{"compound": "amorphous Ga-Zn-O with Ga:Zn = 5:1", "system": "O atom (bonded to 2 Ga and 1 Zn; 2.77 Å from the defect) at an O vacancy holding one H (charge -1; as H on metal; the missing O was bonded to 3 Ga; nearest metals Ga at 1.3 Å, Ga at 2.0 Å, Ga at 2.4 Å, Ga at 3.0 Å and Ga at 3.5 Å)", "method": "DFT-r2SCAN", "remark": "such values missed their lab check; a learned potential made the glass; metals trap two of the electrons, and in HSE06 such forms are almost never as stable as charge +1", "quadrupole coupling C_Q of ¹⁷O [MHz]": -4.88, "field-gradient asymmetry η": 0.81}
{"compound": "amorphous In-Ga-Zn oxide (In:Ga:Zn = 2:3:1)", "system": "O atom (bonded to 2 In and 2 Ga at 1.89 to 2.40 Å), defect-free, quenched sample 1", "method": "LAK on r²SCAN geometries", "remark": "such values missed their lab check; a learned potential made the glass", "quadrupole coupling C_Q of ¹⁷O [MHz]": -3.52}
{"compound": "amorphous oxide with a metal composition of In:Ga:Zn = 4:2:3", "system": "O atom (bonded to 2 In and 2 Zn; 3.84 Å from the defect) at an O vacancy holding one H (charge -1; as H on metal; the missing O was bonded to 2 In and 1 Zn; nearest metals In at 1.7 Å, In at 2.1 Å, Zn at 2.1 Å, In at 3.4 Å and In at 3.5 Å)", "method": "HSE06 on r²SCAN geometries", "remark": "such values missed their lab check; a learned potential made the glass; metals trap two of the electrons, and in HSE06 such forms are almost never as stable as charge +1", "quadrupole coupling C_Q of ¹⁷O [MHz]": 1.91}
{"compound": "amorphous oxide with a metal composition of In:Ga:Zn = 2:1:3", "system": "O atom (bonded to 1 Ga and 3 Zn; to 1 Ga and 2 Zn without the defect; 3.55 Å from the defect) at an O vacancy (charge +2; the missing O was bonded to 1 In, 1 Ga and 2 Zn; nearest metals Zn at 1.8 Å, In at 2.1 Å, Zn at 2.5 Å, Ga at 2.7 Å and Zn at 3.1 Å)", "method": "HSE06 on r²SCAN geometries", "remark": "such values missed their lab check; a learned potential made the glass; includes a lasting rearrangement of the glass", "quadrupole coupling C_Q of ¹⁷O [MHz]": 2.58}
{"compound": "InGaZnO4 with an amorphous structure", "system": "O atom (bonded to 2 In, 1 Ga and 1 Zn at 1.87 to 2.35 Å), defect-free, melt-quenched sample 7", "method": "DFT-r2SCAN", "remark": "such values missed their lab check; a learned potential made the glass", "quadrupole coupling C_Q of ¹⁷O [MHz]": -2.38, "field-gradient asymmetry η": 0.81}
{"compound": "amorphous In-Ga-Zn oxide (In:Ga:Zn = 4:1:1)", "system": "O atom (bonded to 3 In and 1 Zn; 3.37 Å from the defect) at an O vacancy holding one H (charge +1; as H on metal; the missing O was bonded to 3 In and 1 Zn; nearest metals In at 2.0 Å, In at 2.2 Å, Zn at 2.3 Å, In at 2.4 Å and Zn at 3.2 Å)", "method": "HSE06 on r²SCAN geometries", "remark": "such values missed their lab check; a learned potential made the glass; the sign means little, as η is near 1", "quadrupole coupling C_Q of ¹⁷O [MHz]": 1.86}
{"compound": "amorphous oxide with a metal composition of In:Ga:Zn = 10:1:1", "system": "O atom (bonded to 3 In and 1 Zn; 3.79 Å from the defect) at interstitial H (charge -1; as a hydroxyl; nearest metals Ga at 2.4 Å, In at 2.4 Å, Zn at 2.6 Å, In at 2.8 Å and In at 3.1 Å)", "method": "DFT-r2SCAN", "remark": "such values missed their lab check; a learned potential made the glass; metals trap two of the electrons, and in HSE06 such forms are almost never as stable as charge +1; includes a lasting rearrangement of the glass", "quadrupole coupling C_Q of ¹⁷O [MHz]": -0.94, "field-gradient asymmetry η": 0.46}
{"compound": "amorphous oxide with a metal composition of In:Ga:Zn = 3:1:2", "system": "O atom (bonded to 2 In and 2 Zn; 2.94 Å from the defect) at an O vacancy holding one H (charge +1; as H on metal; the missing O was bonded to 3 In and 1 Zn; nearest metals Zn at 1.8 Å, In at 2.1 Å, In at 2.5 Å, In at 2.6 Å and Zn at 3.6 Å)", "method": "LAK on r²SCAN geometries", "remark": "such values missed their lab check; a learned potential made the glass", "quadrupole coupling C_Q of ¹⁷O [MHz]": -2.58}